When Mg8CaSrGe6 [I4/mmm] is calculated with TPSS, the calculated bandgap energy is 0.00 eV.

When AlInAsSb(110) [Pmn21] (d_slab = 15.0 Å) is calculated with N12-SX, the calculated bandgap energy is 1.61 eV.

When Sn2Cs4BrCl3I4 [C2/m] is calculated with hybrid DFT (HSE06), the calculated bandgap energy is 2.06 eV.

When the (11-20) surface of Rh4Co [R-3m] (7.9 Å film) is calculated with DFT (r2SCAN), the calculated bandgap energy is 0.00 eV.

When a sheet of HfNb2Te6 [C2/m] (1 layer) is calculated with HSE06+D3(BJ), the calculated bandgap energy is 0.00 eV.

When Ba4Rh2AuZn [P-6m2] is calculated with r2SCAN+rVV10, the calculated bandgap energy is 0.00 eV.

When B2 RhY [Pm-3m] is calculated with hybrid DFT (HSE06), the calculated bandgap energy is 0.00 eV.

When Zn2WTi5(100) [I4/mmm] (d_slab = 9.0 Å) is calculated with HISS, the calculated bandgap energy is 0.00 eV.